Simulation summary

Crystal & Symmetry & System & Theory & Remark & Result \\
\hline
MgTe & R-3m & sheet, 2 layers & HSE06+D3 & - & EA 2.92 eV \\
monoclinic In3Ga3SeTe5 & Cm & - & rVV10 & - & isotropic shear modulus μ (Hill approximation) 13.52 GPa; aggregate Young's modulus Y (VRH) 34.28 GPa; Poisson's ratio ν_H in the Hill approximation 0.268 \\
tetragonal Cr6N2AsP & I-42m & - & DFT-r2SCAN & doubtful & polycrystalline shear wave velocity 3.561 km s⁻¹; elastic Debye temperature θ_D 531.3 K \\
ScZr4Se8 & R-3m & neutral Sc interstitial, 26-atom cell & GFN1-xTB (tight binding) & doubtful: it relaxed to a cell whose proportions differ from the given one's by over 8% & average DOS within approximately ±0.4 eV of the Fermi level 3.436 states/eV per atom \\